Simulation summary

HSE06 hybrid DFT gives the (10-11) Ni3Si4 surface [R-3m, No. 166] (9.3 Å film) (remark: doubtful: it includes the strain energy of another functional's geometry) a surface formation energy of 1.52 J m-2.
DFT (PBEsol) predicts that the (0 1 0) YAsSe surface [Pnma, No. 62] (5.8 Å film) has a surface formation energy of 1.38 J m-2.
MEAM (force field) gives the (1 0 0) Cu5Co2 surface [Immm, No. 71] (3.7 Å film) a surface formation energy of 1.53 J m-2.
r2SCAN+SOC gives the (0 1 0) HgAg2GeSSe3 surface [Cm, No. 8] (16.6 Å film) (remark: doubtful: it includes the strain energy of another functional's geometry) a surface formation energy of 0.31 J m-2.
r2SCAN meta-GGA predicts that the (100) surface of ZnTa2O6 [P42/mnm] (9.5 Å film) has a surface formation energy of 1.11 J m-2.
r2SCAN meta-GGA predicts that the (100) surface of Hf2TiMoSi2 [P21/m] (13.8 Å film) has a surface formation energy of 2.62 J m-2.
rev-vdW-DF2 gives the (1 1 0) PtRh surface [I41/amd, No. 141] (8.2 Å film) (remark: doubtful: it includes the strain energy of another functional's geometry) a surface formation energy of 2.63 J m-2.
HSE06 hybrid DFT gives the (0 1 0) Ti5Ge surface [Cmmm, No. 65] (6.4 Å film) (remark: doubtful: it includes the strain energy of another functional's geometry) a surface formation energy of 2.26 J m-2.
DFT (PBEsol) predicts that the (1 0 0) ZnHf2 surface [I4/mmm, No. 139] (9.6 Å film) has a surface formation energy of 2.08 J m-2.
PET-OMAD-S (machine-learned potential) gives the (1 0 0) Ag2SrTe2 surface [I4/mmm, No. 139] (8.4 Å film) a surface formation energy of 0.60 J m-2.
vdW-DF-cx gives the (1 0 0) NiPd3 surface [I4/mmm, No. 139] (5.7 Å film) (remark: doubtful: it includes the strain energy of another functional's geometry) a surface formation energy of 2.22 J m-2.
HSE06 hybrid DFT gives the (1 0 0) In2Au3Pd surface [C2/m, No. 12] (11.9 Å film) (remark: doubtful: it includes the strain energy of another functional's geometry) a surface formation energy of 0.98 J m-2.
HSE06 hybrid DFT predicts that the (0 0 1) AuKS3 surface [C2/c, No. 15] (10.3 Å film) has a surface formation energy of 0.06 J m-2.
PET-OMat-S (machine-learned potential) gives the (10-11) surface of Ni2AuSn4 [R-3m] (3.6 Å film) a surface formation energy of 0.66 J m-2.
vdW-DF2 predicts that the (110) surface of Y3AgZn2 [P4/mmm] (10.0 Å film) (remark: doubtful: it includes the strain energy of another functional's geometry) has a surface formation energy of 0.88 J m-2.
r2SCAN+rVV10 predicts that the (1 1 0) AlIn2P3 surface [Cmc21, No. 36] (4.0 Å film) has a surface formation energy of 0.71 J m-2.
r2SCAN meta-GGA predicts that the (1 0 0) RuO2 surface [P42/mnm, No. 136] (6.7 Å film) has a surface formation energy of 1.78 J m-2.
r2SCAN+D3(BJ) gives the (0 1 0) TiZr2HfN4 surface [C2/m, No. 12] (4.7 Å film) (remark: doubtful: it includes the strain energy of another functional's geometry) a surface formation energy of 3.30 J m-2.
r2SCAN+SOC gives the (10-10) surface of Os2B3 [P63/mmc] (7.6 Å film) (remark: doubtful: it includes the strain energy of another functional's geometry) a surface formation energy of 2.69 J m-2.
DFT (PBEsol) gives the (11-20) GaZnAsS surface [R3m, No. 160] (5.9 Å film) a surface formation energy of 0.62 J m-2.
r2SCAN meta-GGA predicts that the (1 0 0) Pd4Sr2As3 surface [I-4m2, No. 119] (4.3 Å film) has a surface formation energy of 1.08 J m-2.
MACE-MPA-0 (machine-learned potential) predicts that the (100) surface of PrB4 [P4/mbm] (7.1 Å film) has a surface formation energy of 1.87 J m-2.
HISS gives the (1 1 0) CuBO2 surface [I-42d, No. 122] (12.2 Å film) (remark: doubtful: it includes the strain energy of another functional's geometry) a surface formation energy of 0.51 J m-2.
r2SCAN+rVV10 predicts that the (0 1 0) NiMnSc2O6 surface [P21/c, No. 14] (5.3 Å film) (remark: not the ground state; doubtful: it includes the strain energy of another functional's geometry) has a surface formation energy of 1.92 J m-2.
HSE06 hybrid DFT gives the (100) surface of ZrAsS [Immm] (8.9 Å film) (remark: doubtful: it includes the strain energy of another functional's geometry) a surface formation energy of 1.21 J m-2.
HSE06 hybrid DFT gives the (100) surface of Cu2GaAsSe4 [I-42m] (8.5 Å film) (remark: doubtful: it includes the strain energy of another functional's geometry) a surface formation energy of 0.47 J m-2.
DFT (PBEsol) predicts that the (10-10) surface of CaMg6Y2 [P6/mmm] (15.6 Å film) has a surface formation energy of 0.93 J m-2.
DFT-LDA gives the (100) surface of Ta4Mo3 [C2/m] (10.1 Å film) (remark: doubtful: it includes the strain energy of another functional's geometry) a surface formation energy of 3.41 J m-2.
MACE-MPA-0 (machine-learned potential) predicts that the (11-20) Al2CeGe2 surface [P-3m1, No. 164] (8.5 Å film) has a surface formation energy of 0.85 J m-2.
r2SCAN meta-GGA predicts that the (11-20) MoTa2N3 surface [P-6m2, No. 187] (7.3 Å film) has a surface formation energy of 2.71 J m-2.
r2SCAN meta-GGA predicts that the (0 1 0) Cu5IrZr6 surface [Cmmm, No. 65] (6.8 Å film) (remark: doubtful: the cells may differ in a second way, such as a distortion that only some of them made, so their differences needn't come from the stated change) has a surface formation energy of 1.80 J m-2.
PET-OMat-S (machine-learned potential) gives the (1 1 0) GaFeMnV surface [F-43m, No. 216] (4.0 Å film) a surface formation energy of 1.96 J m-2.